DFT results

DFT-r2SCAN run on Mo3Si (trimolybdenum silicide) (Pm-3n), one B atom captured by the Mo monovacancy, B adjacent to 2 Si and 6 Mo (remark: not checked against measurements) finished: binding energy of interstitial B to the vacancy (positive if they attract, without zero-point energy) = 3.33 eV, binding energy of interstitial B to the vacancy (positive if they attract, with zero-point energy) = 3.37 eV